We ran TM on Al₃GaAs₂Sb₂ (Cm) (remark: doubtful) and found that its effective mass of electrons is 0.27 m₀.

We ran optB88-vdW on the ZnCdSeTe(010) surface (Cc) (8.6 Å thick film) (remark: doubtful: it includes the strain energy of another functional's geometry) and found that its surface formation energy is 0.42 J m⁻².

We ran HSE on V_Se× (site 2 of 6) in SnPb₆SSe₆ (Cm) (supercell size: 42 atoms) and found that its calculated largest E_g near the Fermi energy is 0.487 eV and its calculated E_gap (HOMO-LUMO) is 0.487 eV.

We ran r²SCAN on a neutral Ag vacancy (site 1 of 2) in CrAu12Ag3 (P4/mmm) (32-atom cell, from the pure elements) and found that its defect formation energy is 0.65 eV.